Calculated properties

## I_ad on the Al-terminated RuAl(100) slab already carrying 20.5 O adatoms per nm², cell cross-section 1.07 nm^2
r²SCAN+rVV10//rev-vdW-DF2 results
remark: the same calculation in rev-vdW-DF2 missed its lab check on clean surfaces; the surface itself rearranges; the layer rearranges into a lower form than its reference; may include a further rebuilding of the surface
adsorption energy (negative if bound): -2.35 eV
change in adsorption energy from the clean surface (positive if weaker): 0.75 eV

## Ru(0001) with adsorbed TiCl4 and no other surface species or termination layer, 0.99 intact molecules per nm²
RPA@PBEsol//r²SCAN+rVV10 results
remark: not checked against measurements
adsorption energy (negative if bound): -3.14 eV

## HCHO on hydroxylated monoclinic HfO2(-111) with 2.3 terminal and 2.3 bridging OH per nm², 0.76 intact molecules per nm²
rev-vdW-DF2//r²SCAN+rVV10 results
remark: not checked against measurements; a bond of the surface opens
adsorption energy (negative if bound): -1.27 eV

## Hf(OMe)4 adsorbed on amorphous SiO2 with 4.1 F per nm², 0.69 intact molecules per nm²
ωB97M-V//r²SCAN+rVV10 results
remark: not checked against measurements; one small patch, and a learned potential made the glass; counts from the monomer, though the vapour can be largely dimers; the surface is metastable, as it has a lower form; at best metastable, as a reacted form is lower in r2SCAN+rVV10
adsorption energy (negative if bound): -1.31 eV

## SiF3I adsorbed on Si-terminated tetragonal MoSi2(112)
rev-vdW-DF2 results
remark: this method missed its lab check
adsorption energy (negative if bound): -0.37 eV
formation energy (against HF(g), SiH4(g), HI(g) and H2(g)): -4.80 eV

## AlEt3 adsorbed on hydroxylated α-Al2O3(0001), with 15.3 bridging OH per nm², 0.73 intact molecules per nm²
ωB97M-V//r²SCAN+rVV10 results
remark: not checked against measurements; counts from the monomer, though the vapour can be largely dimers
adsorption energy (negative if bound): -1.86 eV

## atomic chlorine adsorbed on molybdenum (110) with carbon preadsorbed at 5.3 atoms/nm², cell cross-section 1.12 nm^2
r²SCAN+rVV10//rev-vdW-DF2 results
remark: the same calculation in rev-vdW-DF2 missed its lab check on clean surfaces; the surface itself rearranges; the layer has a lower arrangement that the search missed
adsorption energy (negative if bound): -4.45 eV
change in adsorption energy from the clean surface (positive if weaker): 0.12 eV

## (3-aminopropyl)triethoxysilane adsorbed on Si(100)-(2×1), with one OH and one H on each dimer, and every OH on the same side of the row, 0.42 intact molecules per nm²
ωB97M-V//r²SCAN+rVV10 results
remark: not checked against measurements
adsorption energy (negative if bound): -1.36 eV

## PH3 adsorbed on Si0.5Ge0.5(100)-(2×1), with one Cl on each dimer atom, coverage 0.82 per nm², intact
rev-vdW-DF2//r²SCAN+rVV10 results
remark: not checked against measurements; one random arrangement of the alloy
adsorption energy (negative if bound): -0.14 eV

## adsorbed Al(C2H5)3 on NiAl(110) (mixed Al/Ni termination, CO precoverage 6.4 nm⁻²), cell cross-section 0.94 nm^2
rev-vdW-DF2 results
remark: this method missed its lab check on clean surfaces
adsorption energy (negative if bound): -0.77 eV

## SiCl4 adsorbed on 4H-SiC(000-1), with one H on each top C atom, coverage 1.02 per nm², intact
RPA+rSE@PBEsol//r²SCAN+rVV10 results
remark: not checked against measurements
adsorption energy (negative if bound): -0.32 eV

## AlH2(N(CH3)2) adsorbed on Al-terminated γ-TiAl(110)
r²SCAN+rVV10//rev-vdW-DF2 results
remark: the same calculation in rev-vdW-DF2 missed its lab check; the slab's lower magnetic state isn't used
adsorption energy (negative if bound): -2.55 eV
formation energy (against Al(s), CH4(g), NH3(g) and H2(g)): 0.20 eV